C14 Laves phase TaCo2 by DFT-PBEsol -> DOS within ~0.4 eV of E_F 1.414 states/eV per atom, highest spin magnetic moment among all atomic sites 0.000 μB
Ti4C3O (Cmmm) by HSEsol -> DOS within ~0.4 eV of E_F 0.245 states/eV per atom
Hf3Ti2Se9Te (P3m1), V_Ti× (next to 6 Se), 45 atoms/cell by HSE06+D3(BJ) -> DOS within ~0.4 eV of E_F 0.150 states/eV per atom
Ti2Ir2NiCuGa2 (P-4m2) by GAM -> DOS within ~0.4 eV of E_F 0.756 states/eV per atom